First-principles data

DFT-LDA predicts that a neutral Ti-on-Zr antisite in trigonal HfZrTiN$_{3}$ (P3m1) (biaxially strained by +1.5% in the (0001) plane, cell of 24 atoms) has a DOS within ~0.4 eV of E$_{F}$ of 0.357 states/eV per atom.
r²SCAN gives monoclinic Ti$_{4}$Ni$_{4}$SnGeSi$_{2}$ (Pm) a DOS within ~0.4 eV of E$_{F}$ of 0.516 states/eV per atom.
GFN1-xTB (tight binding) predicts that a neutral Ge monovacancy (site 4 of 6) in rhombohedral ordered Sn$_{0.1}$Ge$_{0.6}$Si$_{0.3}$ (R3m) (30-atom supercell) has a DOS within ~0.4 eV of E$_{F}$ of 0.280 states/eV per atom.
rSCAN gives ZrTiN2 (R-3m) a DOS within ~0.4 eV of E$_{F}$ of 0.365 states/eV per atom.
r²SCAN gives trigonal Cu$_{3}$Zr$_{2}$Zn (P$\bar{3}$m1) a DOS within ~0.4 eV of E$_{F}$ of 0.590 states/eV per atom.
GGA-PBE predicts that C-site Cl in a sheet of YCI (12.5% Cl doping) has a DOS within ~0.4 eV of E$_{F}$ of 0.280 states/eV per atom.
optB88-vdW gives a neutral Pt-on-S antisite in trigonal Pt$_{3}$SSe$_{5}$ (P3m1) (36-atom supercell) a DOS within ~0.4 eV of E$_{F}$ of 0.222 states/eV per atom.
GGA-PBE gives a neutral Al monovacancy (next to 8 Al, 1 Nb and 3 Ti) in monoclinic TiNbAl$_{6}$ (C2/m) (24-atom supercell) a DOS within ~0.4 eV of E$_{F}$ of 0.498 states/eV per atom.
GGA-PBEsol predicts that rutile-type iridium oxide has a DOS within ~0.4 eV of E$_{F}$ of 0.471 states/eV per atom.
DFT-LDA predicts that a neutral Sn vacancy in CdSnPAs (R3m) (28-atom cell) has a DOS within ~0.4 eV of E$_{F}$ of 0.283 states/eV per atom.
DFT-LDA gives rock-salt YSe (Fm-3m) (remark: doubtful) a DOS within ~0.4 eV of E$_{F}$ of 0.436 states/eV per atom.
r²SCAN predicts that cubic PdPt$_{3}$ (Pm$\bar{3}$m) (remark: doubtful) has a DOS within ~0.4 eV of E$_{F}$ of 1.441 states/eV per atom.